DFT results

Formula & Symmetry & System & Method & Remark & Result \\
\hline
ordered W$_{0.5}$Mo$_{0.5}$O$_3$ & - & sheet & PBEsol & doubtful: the gap is so narrow that the bands may be crossed or inverted & computed smallest direct gap 0.915 eV \\
Cl3 Fe1 & - & sheet & HSE06 & - & E$_{vac}$ − E$_{CBM}$ 5.58 eV \\
Ag1 Co1 In1 Sb1 & Pmn2$_1$ & - & PBE & - & calculated density 8.223 g cm⁻³; mean distance to the closest neighbouring atom 2.632 Å; unit-cell edge length a 3.150 Å; c 7.066 Å; avg. NN distance at the In site (6 neighbors) 2.848 Å \\
WNbTe4 & - & sheet, +1% biaxial strain in its plane & PBE & - & computed band-gap energy 0.00 eV \\
W3MoS4Se4 & P3m1 & - & PBE+D3(BJ) & - & computed band-gap energy 0.73 eV \\
In1 N4 Sc2 Y1 & Cm & +1.5% uniaxial strain along [100], other dimensions held & PET-OMAD-S (machine-learned potential) & - & strain energy 2.829 meV/atom; stress along the uniaxial loading direction (positive for tension) 4.875 GPa \\
As1 Pd1 & Cmc2$_1$ & on the lattice of NiAs & vdW-DF2 & - & mean density of states in a window of roughly ±0.4 eV centred on E$_F$ 0.413 states/eV per atom \\
Mn2OS & R-3m & spins alternating (10-10) planes & LDA & - & net spin moment 0.00 Bohr magnetons per atom \\
Ag2 Cl1 & P-3m1 & - & r2SCAN & - & computed band-gap energy 0.00 eV \\
Bi5 Hf3 La1 & P-62m & at 1.5 GPa & PBE & - & mean density of states in a window of roughly ±0.2 eV centred on E$_F$ 0.506 states/eV per atom \\
B1 Ni4 Y1 & P6/mmm & -1.5% uniaxial strain along [11-20] & PBEsol & - & unit-cell edge length a 4.910 Å; c 6.900 Å; calculated density 7.785 g cm⁻³; mean distance to the closest neighbouring atom 2.223 Å; shortest Y nearest-neighbour distance 2.805 Å; maximum first-shell bond length around yttrium 3.450 Å \\
SnS2 & Fm-3m & - & PBEsol & - & mean atomic volume 21.7 Å^3/atom \\
Ga1 N4 Sc2 Y1 & I4/mmm & - & r2SCAN & - & electron effective mass m* 0.34 m_e \\
Sb4 Si3 & P6$_3$/m & - & rVV10 & - & mean density of states in a window of roughly ±0.4 eV centred on E$_F$ 0.334 states/eV per atom \\
Ba2 O9 Sr1 Ti3 & Amm2 & +1.6% biaxial strain in the (001) plane, other dimensions held & rigid-ion Morse (force field) & doubtful & strain energy 7.720 meV/atom; direction-averaged in-plane stress σ$_{ip}$ (positive for tension) 5.906 GPa \\
ordered Sc$_{0.875}$Al$_{0.125}$N & C2/m & - & MACE-MPA-0 (machine-learned potential) & without LO-TO splitting & highest phonon wavenumber at q = 0 (without LO–TO splitting) 652 1/cm \\
In2 N1 P1 & R3m & - & PBE+D2 & - & computed band-gap energy 0.00 eV \\
BaCrSb2 & I4/mmm & +1.5% uniaxial strain along [001] & PET-OMat-S (machine-learned potential) & - & mean atomic volume 31.4 Å^3/atom \\
VMn3O8 & Pmmm & - & PBEsol & - & computed band-gap energy 0.00 eV \\
Hg1 Se6 Si1 W6 & P-6 & - & PET-OMAD-S (machine-learned potential) & - & mean atomic volume 19.2 Å^3/atom \\
Hf1 N6 Nb4 V1 & P3m1 & - & MACE-MPA-0 (machine-learned potential) & - & formation energy per atom -1.09 eV atom⁻¹ \\
Na2PbGeO4 & P-3m1 & at 4 GPa & LDA & - & computed band-gap energy 0.00 eV \\
Cs2 Ge3 I9 Rb1 & P-3m1 & - & PET-OMAD-S (machine-learned potential) & - & C$_{44}$ 17.42 GPa \\
C1 N1 Ti2 & P-6m2 & - & r2SCAN & - & mean density of states in a window of roughly ±0.2 eV centred on E$_F$ 0.356 states/eV per atom \\